First-principles data

PBE predicts that Ge2 Si1 (I4/mmm) has an average volume per atom of 19 Å³/atom.
PBE0 gives Ga1 O4 Tl1 Zn1 (R3m) (constrained to the ZnTlAlO4 lattice) a calculated Eg^dir of 2.616 eV.
PBE+D4 gives Hg1 Te2 Zn1 (P-4m2) (remark: without LO-TO splitting) a highest phonon wavenumber at q = 0 (without LO–TO splitting) of 143 cm^-1.
When Pd (Fm-3m) is measured, the shear modulus is 43 GPa (polycrystal, coarse-grained, fully dense) and the Young's modulus is 124 GPa (in tension). GFN1-xTB (tight binding) predicts that dhcp Pd (P63/mmc) has an isotropic shear modulus μ (Hill approximation) of 13.02 GPa, an isotropic Young's modulus in the Voigt–Reuss–Hill (VRH) scheme of 37.94 GPa, a single-crystal elastic constant C11 of 164.5 GPa, a single-crystal elastic constant C12 of 149.0 GPa, a single-crystal elastic constant C13 of 130.5 GPa and a single-crystal elastic constant C33 of 185.6 GPa.
PBE gives Co7 Fe8 Ni1 (P4/mmm) (-1% isotropic strain within the (001) plane) an average volume per atom of 11 Å³/atom.
PW91 gives Au3 Cu3 Sn2 (P-6m2) an electronic density of states near the Fermi level (within about 0.2 eV) of 0.268 states/eV per atom.
PBE gives Ag3 Hf1 (Pm-3m) a bulk modulus B of 103 GPa.
PBE predicts that CdGe2SiTe5 (P3m1) (-1.6% biaxial strain in the (0001) plane) has an electronic density of states near the Fermi level (within about 0.2 eV) of 0.552 states/eV per atom.
rev-vdW-DF2 gives Al3B5N8 (Pmm2) (at 1 GPa) an a-axis length of 5.447 Å, a lattice constant b of 6.080 Å, a unit-cell edge length c of 4.824 Å, a density of 2.568 g/cm^3, a mean distance to the closest neighbouring atom of 1.518 Å and a distance from boron to the closest atom in its first coordination shell of 1.387 Å.
PBEsol gives Ba1 Hf2 O6 Sr1 (P4/mmm) (+1.6% biaxial (110) strain at constant perpendicular cell length) (remark: doubtful) a reciprocal of the direction-averaged inverse hole effective mass of 1.211 m₀.
PET-OMat-S (machine-learned potential) gives Cu2 O6 Pt1 W1 (R-3) a lowest zone-center optical phonon frequency (negative if imaginary) of 80.88 cm^-1.
PBE predicts that As1 In5 Sb4 (Imm2) has a ΔEf of -0.1 eV/atom.
r2SCAN+D3(BJ) predicts that SnSb2O4 (R-3m) has an average volume per atom of 16 Å³/atom.
PBEsol predicts that zinc-blende SnC (F-43m) has a bulk modulus B of 135 GPa.
r2SCAN gives C1 Hf1 N1 V1 (P4/mmm) (remark: doubtful: it includes the strain energy of another functional's geometry) a ΔEf of -1.1 eV/atom.
PBEsol gives a 2D slab of Mo1 S1 Se1 (in-plane strain: -1%, biaxial) (remark: doubtful) a valence band maximum below the vacuum level of 5.4 eV.
vdW-DF-C09 gives In4Te2SeS (P3m1) an average volume per atom of 32 Å³/atom.
MACE-MPA-0 (machine-learned potential) gives Ca2TiMnO6 (P4/mmm) (remark: not the ground state) a lowest zone-center optical phonon frequency (negative if imaginary) of -70.44 cm^-1.
PBEsol predicts that La2AuGe3Si3 (Amm2) (at 4 GPa) has a longest center-to-vertex distance in the Si coordination polyhedron of 2.419 Å and a dilatation ΔV/V of -4.191 %.
LDA gives rutile NiF2 (P42/mnm) (+2% biaxial strain in the (001) plane) (remark: doubtful; without LO-TO splitting) a highest phonon wavenumber at q = 0 (without LO–TO splitting) of 430 cm^-1.
HSE06@PBE gives Li2 O6 W1 Zr1 (R3) a calculated Eg of 5.1 eV.
r2SCAN gives Cs1 La1 O6 Zr2 (Amm2) a reciprocal of the direction-averaged inverse hole effective mass of 1.408 m₀.
r2SCAN gives Ba1 O6 Sn1 Zr2 (Pmm2) a calculated Eg^dir of 3.303 eV.
optB88-vdW predicts that Ge3 N8 Si3 (P-6) (-2% strain applied along the [0001] axis) has a calculated Eg^dir of 2.929 eV.
PBEsol predicts that Hf1 Nb1 O8 Ti2 (Cmm2) has a ΔEf of -3.1 eV/atom.
r2SCAN gives Cr1 Hf1 N2 (P3m1) (remark: not the ground state) an electronic density of states near the Fermi level (within about 0.2 eV) of 0.513 states/eV per atom, a mean Fermi speed of 3.798 10⁵ m/s, a spin polarisation near the Fermi level of 22.94 % and a largest local magnetic moment (spin contribution) of 2.803 μB.
HSE06@PBE predicts that Ge1 Hf1 In2 O7 (Cm) (-3% isotropic strain within the (001) plane) has a calculated Eg^dir of 4.255 eV.
revPBE predicts that BiAlSb2 (P-4m2) (remark: doubtful: the cell is unstable against strain in DFT) has a single-crystal elastic constant C11 of 45.43 GPa, a single-crystal elastic constant C12 of 23.37 GPa, a single-crystal elastic constant C13 of 31.54 GPa, a single-crystal elastic constant C33 of 56.52 GPa and a single-crystal elastic constant C44 of -15.44 GPa.
PBEsol gives La2 O6 Si1 Zn1 (P4/mmm) a density of 6.957 g/cm^3, a mean distance to the closest neighbouring atom of 1.987 Å, an a-axis length of 3.819 Å, a unit-cell edge length c of 7.649 Å and an avg. NN distance at the Zn site (4 neighbors) of 1.909 Å.
PET-OMat-S (machine-learned potential) gives Pt1 Ru1 S4 (Cmmm) an average volume per atom of 18 Å³/atom.
r2SCAN predicts that Ag1 Zr3 (Pm-3m) has a lowest zone-center optical phonon frequency (negative if imaginary) of 102.0 cm^-1.
PET-OMat-S (machine-learned potential) predicts that B2 MnRh has a bulk modulus B of 145 GPa.